compound & space group & case & theory & average distance from each atom to its closest neighbor [Å] & slab thickness between the outermost nuclei [Å] & separation of the closest pair of atoms [Å] \\
\hline
YScPd2 & P4/mmm & (110) surface, 9.5 Å film & r2SCAN & 2.781 & 7.455 & 2.697 \\
PtSi & I4/mcm & (110) surface, 11.6 Å film & r2SCAN & 2.394 & 9.566 & 2.378 \\
PdCo$_{2}$Ti$_{2}$ (101) & P4/mbm & 5.3 Å thick & r2SCAN & 2.373 & 4.662 & 2.236 \\
Ru$_{6}$TaTi$_{5}$ (001) & Immm & 13.0 Å thick & r2SCAN & 2.607 & 11.05 & 2.510 \\